According to DFT-PBEsol, a (111)-oriented surface of RuSb in Pnma has a γ_surf of 1.6 J/m2. At the DFT-r2SCAN level, the (112) surface of TiNbAs in Pnma shows a vacuum work function of 4.1 eV. At the r2SCAN, from the Fermi surface level, NdMn4Al8 in I4/mmm shows a direction-averaged plasma frequency of 2.50 eV. According to r2SCAN+U, weberite-type Ag2NiCrF7 has an elongation ratio of the Wulff shape of 1.38, a flatness of the Wulff construction of 1, an area fraction of the dominant facet family in the Wulff shape of 34 %, a mean surface energy of the equilibrium morphology of 0.71 J/m2, a formation energy of a 5 nm nanoparticle of -2.105 eV/atom and an ECS sphericity of 0.923. At the PET-MAD level, the (01-12) surface of Mn3WO6 in R-3 shows a MLIP molecular adsorption energy of H2O (MLIP-relaxed structures) of -1.62 eV. At the DFT-r2SCAN level, Th2Zr3Ge4 in P21/c shows a volume of 22 A^3/atom. At the RPBE level, a (11-20)-oriented surface of kotulskite (PdTe) in P63/mmc (slab: large) shows a sulfur adsorption energy calculated with the RPBE functional of 0.215 eV. At the DFT-r2SCAN level, Nb2Zn17 in R-3m shows a heat of formation of 0.0 eV/atom. According to r2SCAN with independent particles and HSE06's gap, at long wavelengths, ilmenite-type LiNbO3 in R-3 (gap: HSE06, wavelength: 589, thickness: 500) has an independent-particle refractive index in the long-wavelength limit of 2.06 and a long-wavelength birefringence in the independent-particle approximation of 0.239. When LiNbO3 (R3c) is measured, the refractive index is 2.286 (single crystal, n0) and the size of the birefringence is 0.086 (single crystal, at 633 nm). According to DFT-HSE06, MgSO4 in Cmcm has a calculated energy gap of 7.9 eV. At the DFT-r2SCAN level, a (001)-oriented surface of Ir3Si in I4/mcm shows a γ_surf of 2.8 J/m2. According to DFT-HSE06, ordered Sn0.5Ge0.5Te in Pm has a calculated direct band gap of 0.25 eV. According to DFT-HSE06, TlYO3 in R3c has a total magnetic moment per atom of 0.0 Bohr magnetons per atom. At the DFT-r2SCAN level, TlY4N3 in P63/mmc shows a density of 7.00 g/cm3, a formation energy with respect to competing phases of 13 meV atom⁻¹, a crystal binding energy relative to isolated atoms of 5.70 eV/atom and a DOS at the Fermi level of 0.21 per eV per atom. At the RPBE level, BeGeSb2 in I-42d (remark: −0.69 eV on another face) shows an E_ads of OH (RPBE) of -0.44 eV. According to DFT-r2SCAN, LaPd2Pt3Si3 in Cmcm (no spin) has a density of 10.93 g/cm3, a crystal binding energy relative to isolated atoms of 5.71 eV/atom and a DOS at the Fermi level of 0.264 per eV per atom.